First-principles data

crystal; symmetry; system; method; Néel point from a spin-model fit to magnetic orders [K]
Mn4Se3S; P-6m2; transition: Néel; r²SCAN+rVV10 fit to orders, Monte Carlo; 547